Calculations on GaAlMo4W2 [P-1] (P-1 ordered phase) with HSE yield a mean density of states in a window of roughly ±0.4 eV centred on EF of 0.360 states/eV per atom.